triclinic HfTi2O6 (space group No. 1), neutral V_O defect (site 1 of 6), periodic cell with 36 atoms; r2SCAN meta-GGA (remark: doubtful: two programs disagree under PBEsol); total magnetic moment per cell 2 μ_B
rhombohedral MgLuAlO4 (space group No. 160), neutral Mg_Al defect, periodic cell with 28 atoms; DFT (PBEsol); total magnetic moment per cell 0.988 μ_B; max. atomic spin moment ms 0.075 μ_B